{"compound": "largely disordered Zn3Zr on amorphous Al2O3 with 4.5 O/nm² between them", "method": "r2SCAN with HSE06 band edges", "remark": "a learned potential made the glass; doubtful", "hole barrier height [eV]": 4.464}
{"compound": "R-3m HgIn(01-12) on R-3c Ga2O3(01-12)", "method": "r2SCAN+rVV10", "remark": "this method failed a lab check: work of separation", "work of separation W_sep [J/m²]": 0.82}
{"compound": "monoclinic Ag2SiS3 (10-1) with an orthorhombic Ca3SiO (110) overlayer", "method": "r2SCAN+rVV10", "work of separation W_sep [J/m²]": 1.90, "minimum atom–atom distance between film and substrate [Å]": 2.42, "interfacial dipole [eV]": -1.09}
{"compound": "monoclinic HZO (001) [ferroelectric hafnia (100)] with a cubic NdZn (100) overlayer", "method": "r2SCAN+rVV10", "remark": "this method failed a lab check: work of separation", "work of separation W_sep [J/m²]": 2.51}
{"compound": "cubic nickel monoaluminide (110)/cubic YAG (110)", "method": "r2SCAN+rVV10 with HSE06 band edges", "remark": "this method failed a lab check: a barrier's change between two metals on one substrate", "electron barrier height [eV]": 2.38, "hole barrier height [eV]": 3.87}
{"compound": "film of TiZn3 on gallium nitride (0001)", "method": "r2SCAN", "specific interface energy γ_i [J/m²]": 0.43}
{"compound": "bilayer with PtTeSe on top of gallium(II) sulfide", "method": "r2SCAN+rVV10 with HSE06 band edges", "conduction-band edge of PtTeSe above that of GaS [eV]": -0.955}
{"compound": "Ga0.5Al0.5As/aluminum arsenide, strained to AlAs (001)", "method": "HSE06+SOC", "conduction-band edge of AlAs above that of Ga0.5Al0.5As [eV]": -0.253, "valence-band edge of Ga0.5Al0.5As above that of AlAs [eV]": 0.301, "calculated band gap of Ga0.5Al0.5As [eV]": 1.945, "calculated band gap of AlAs [eV]": 1.992}